| Crystal | Space group | Case | Method | Mean density of states in a window of roughly ±0.4 eV centred on E$_F$ [states/eV per atom] |
|---|---|---|---|---|
| GeSn | #8 | substitutional P on the Ge site (PGe) (next to 2 Ge and 2 Sn), 1 out of 18 | PBEsol+D3(BJ) | 0.154 |